r²SCAN run on a Zn vacancy with added 2 H near the interface of amorphous Al2O3 on ZnO(11-20), 2.3 Å into the ZnO from interface 1 (remark: one site in one model; this method missed its lab check) finished: d(O-H), q = 0 = 0.974 Å, ν̃_harm(O-H), charge state 0 = 3626 cm^-1, anharmonic O–H stretching frequency, charge state 0 = 3438 cm^-1, harmonic O–²H stretching frequency, charge state 0 = 2640 cm^-1, anharmonically corrected O-D stretch wavenumber for charge state 0 = 2540 cm^-1
r²SCAN run on ordinary C–C bond carrying an added H atom near the interface of SiO2 on the polar surfaces of 4H-SiC (model 4), 1.1 Å from the SiO2/4H-SiC(0001) Si-face interface (interface 1), on the 4H-SiC side (remark: one site in one model; the passivant doesn't stay bonded at the defect; this method missed its lab check) finished: d(O-H), q = +1 = 1.009 Å, ν̃_harm(O-H), charge state +1 = 2911 cm^-1, anharmonic O–H stretching frequency, charge state +1 = 2489 cm^-1, harmonic O–²H stretching frequency, charge state +1 = 2119 cm^-1, anharmonically corrected O-D stretch wavenumber for charge state +1 = 1902 cm^-1
r²SCAN run on N_O + H near the interface of amorphous Al2O3 on amorphous InGaZn4O7, 0.3 Å from interface 1 on the amorphous Al2O3 side (remark: one site in one model; this method missed its lab check) finished: d(O-H), q = 0 = 0.975 Å, ν̃_harm(O-H), charge state 0 = 3528 cm^-1, anharmonic O–H stretching frequency, charge state 0 = 3287 cm^-1, harmonic O–²H stretching frequency, charge state 0 = 2568 cm^-1, anharmonically corrected O-D stretch wavenumber for charge state 0 = 2441 cm^-1
r²SCAN+rVV10 run on O dangling bond (backed by one Si) with added H near the interface of amorphous SiO2 on monolayer MoS2, 0.5 Å from interface 1 on the amorphous SiO2 side (remark: one site in one model; this method missed its lab check) finished: d(O-H), q = 0 = 0.963 Å, ν̃_harm(O-H), charge state 0 = 3792 cm^-1, anharmonic O–H stretching frequency, charge state 0 = 3616 cm^-1, harmonic O–²H stretching frequency, charge state 0 = 2761 cm^-1, anharmonically corrected O-D stretch wavenumber for charge state 0 = 2667 cm^-1
r²SCAN run on an In vacancy with added 2 H near the interface of amorphous Al2O3 on bixbyite In2O3(001), 3.7 Å into the bixbyite In2O3 from interface 1 (remark: one site in one model; this method missed its lab check) finished: d(O-H), q = -1 = 0.971 Å, ν̃_harm(O-H), charge state -1 = 3682 cm^-1, anharmonic O–H stretching frequency, charge state -1 = 3507 cm^-1, harmonic O–²H stretching frequency, charge state -1 = 2681 cm^-1, anharmonically corrected O-D stretch wavenumber for charge state -1 = 2587 cm^-1